Ti2NbCN2 (space group I4mm), neutral Ti vacancy defect (next to 1 C and 5 N), supercell size: 54 atoms; r2SCAN+rVV10; D(E) averaged from about 0.4 eV below to about 0.4 eV above EF: 0.319 states/eV per atom
La2Zn4GaAl3 (space group P-4m2); r2SCAN+D3(BJ); D(E) averaged from about 0.4 eV below to about 0.4 eV above EF: 0.281 states/eV per atom
NbRh3In2 (space group P4/mmm); r²SCAN; D(E) averaged from about 0.4 eV below to about 0.4 eV above EF: 0.531 states/eV per atom; Voigt–Reuss–Hill shear modulus: 72.93 GPa; isotropic Young's modulus in the Voigt–Reuss–Hill (VRH) scheme: 193.8 GPa; C11: 273.3 GPa; C12: 131.8 GPa; C13: 158.1 GPa
NbO (space group Pm-3m), Co substituting for Nb, 1 in 12; PBEsol+SOC; D(E) averaged from about 0.4 eV below to about 0.4 eV above EF: 0.424 states/eV per atom; net μ_spin per cell: 1.549 Bohr magnetons; maximum local spin moment: 1.511 Bohr magnetons; magnitude of the largest atomic orbital magnetic moment: 0.160 Bohr magnetons
FeNi2GeO6 (space group R3), neutral Ge vacancy defect, supercell size: 40 atoms; HSE06; D(E) averaged from about 0.4 eV below to about 0.4 eV above EF: 0.038 states/eV per atom; spin polarization near the Fermi level: 99.89 %; net μ_spin per cell: 28 Bohr magnetons; maximum local spin moment: 4.145 Bohr magnetons
Ir3Pt (space group I4/mmm), Cu atom occupying a Pt lattice site, substitution level 1/8; HSE06; D(E) averaged from about 0.4 eV below to about 0.4 eV above EF: 0.763 states/eV per atom
Sc7TaPt2Pd4Zn2 (space group Cm), two solute atoms near each other; PBEsol; D(E) averaged from about 0.4 eV below to about 0.4 eV above EF: 0.784 states/eV per atom
HfRhPtAl (space group I-4m2), Ga atom occupying an Al lattice site, substitution level 1/8; AM05; D(E) averaged from about 0.4 eV below to about 0.4 eV above EF: 0.371 states/eV per atom
NbO-type molybdenum mononitride; LDA; D(E) averaged from about 0.4 eV below to about 0.4 eV above EF: 0.364 states/eV per atom
Mg2Pt5Au (space group Pbam), neutral Pt vacancy defect (site 2 of 3), supercell size: 32 atoms; r²SCAN; D(E) averaged from about 0.4 eV below to about 0.4 eV above EF: 0.692 states/eV per atom
Ru3IrNiAl5 (space group P4mm), Au atom occupying a Ni lattice site, substitution level 1/4; HSE12s; D(E) averaged from about 0.4 eV below to about 0.4 eV above EF: 0.255 states/eV per atom
Ba2PtSi (space group R3m); v2-sregTM; D(E) averaged from about 0.4 eV below to about 0.4 eV above EF: 0.774 states/eV per atom
hexagonal Nb5Ge3, neutral interstitial Ge, supercell size: 32 atoms; PBEsol; D(E) averaged from about 0.4 eV below to about 0.4 eV above EF: 0.601 states/eV per atom
TiSn2TaSe8 (space group C2/m), neutral interstitial Sn, supercell size: 24 atoms; optB88-vdW; D(E) averaged from about 0.4 eV below to about 0.4 eV above EF: 0.389 states/eV per atom
Ti2CrCo (space group Fm-3m), Zr substituting for Ti, 1 in 16; r²SCAN (remark: doubtful); D(E) averaged from about 0.4 eV below to about 0.4 eV above EF: 0.957 states/eV per atom; spin polarization near the Fermi level: -33.02 %; net μ_spin per cell: 17.26 Bohr magnetons; maximum local spin moment: 2.649 Bohr magnetons
Hf9In2Al (space group P4/mmm); r2SCAN+SOC; D(E) averaged from about 0.4 eV below to about 0.4 eV above EF: 0.809 states/eV per atom
BaAu3Ge (space group C2/m), Al atom occupying a Ge lattice site, substitution level 1/6; WC; D(E) averaged from about 0.4 eV below to about 0.4 eV above EF: 0.364 states/eV per atom
ZrMnGe2 (space group P4/nmm), Zn substituting for Mn, 1 in 8; PBEsol; D(E) averaged from about 0.4 eV below to about 0.4 eV above EF: 0.500 states/eV per atom; spin polarization near the Fermi level: 7.73 %; net μ_spin per cell: 13.69 Bohr magnetons; maximum local spin moment: 2.227 Bohr magnetons
VFe2Sn3 (space group Cmmm); r²SCAN; D(E) averaged from about 0.4 eV below to about 0.4 eV above EF: 0.580 states/eV per atom; spin polarization near the Fermi level: 2.12 %; maximum local spin moment: 2.600 Bohr magnetons
Cs4PdPtNi2H12 (space group C2/m); PBEsol; D(E) averaged from about 0.4 eV below to about 0.4 eV above EF: 0.154 states/eV per atom; ΔE_mix vs. P-3m1 Cs2PdNiH6 and P-3m1 Cs2PtNiH6: 5.504 meV per atom
Ga4N2PAs (space group Cm), neutral N-on-P antisite defect, supercell size: 32 atoms; PBEsol; D(E) averaged from about 0.4 eV below to about 0.4 eV above EF: 0.097 states/eV per atom
InAl5N4P2 (space group Cm); r²SCAN; D(E) averaged from about 0.4 eV below to about 0.4 eV above EF: 0.032 states/eV per atom
Nb4W5Mo (space group P4/mmm); r²SCAN; D(E) averaged from about 0.4 eV below to about 0.4 eV above EF: 0.555 states/eV per atom
TiWNiCu (space group P4mm); LDA (remark: doubtful: the average over energy may be far from the value at the Fermi level itself, and can even change the other way); D(E) averaged from about 0.4 eV below to about 0.4 eV above EF: 0.928 states/eV per atom
K3TiNb2O9 (space group P-3m1); HSE06; D(E) averaged from about 0.4 eV below to about 0.4 eV above EF: 0.325 states/eV per atom
Ca2Zn4GeSi3 (space group C222); LDA; D(E) averaged from about 0.4 eV below to about 0.4 eV above EF: 0.187 states/eV per atom
MnPdCu4 (space group F-43m); HSE06; D(E) averaged from about 0.4 eV below to about 0.4 eV above EF: 0.286 states/eV per atom; spin polarization near the Fermi level: -7.11 %; maximum local spin moment: 4.548 Bohr magnetons
Mo2AsS2 (space group P-1), neutral S-on-As antisite defect, supercell size: 30 atoms; r2SCAN+D3(BJ)-ATM; D(E) averaged from about 0.4 eV below to about 0.4 eV above EF: 0.304 states/eV per atom
CaFeSn3 (space group I4mm), neutral Sn vacancy defect (2-fold site), supercell size: 25 atoms; TASK; D(E) averaged from about 0.4 eV below to about 0.4 eV above EF: 0.520 states/eV per atom; spin polarization near the Fermi level: -41.52 %; net μ_spin per cell: 12.85 Bohr magnetons; maximum local spin moment: 3.063 Bohr magnetons
Fe3Pt6Mn2Ni (space group C2/m); HSE12s (remark: not the ground state); D(E) averaged from about 0.4 eV below to about 0.4 eV above EF: 0.201 states/eV per atom; spin polarization near the Fermi level: -7.80 %; maximum local spin moment: 4.473 Bohr magnetons; ΔE_mix vs. P4/mmm FePt2Ni and P4/mmm FePt2Mn: -13.04 meV per atom
TaNb4VC3 (space group P3m1), B atom occupying a C lattice site (next to 3 Nb and 3 V), substitution level 1/12; PBEsol; D(E) averaged from about 0.4 eV below to about 0.4 eV above EF: 0.540 states/eV per atom
Ba2As (space group Pnma), Ge atom occupying an As lattice site, substitution level 1/8; HISS; D(E) averaged from about 0.4 eV below to about 0.4 eV above EF: 0.583 states/eV per atom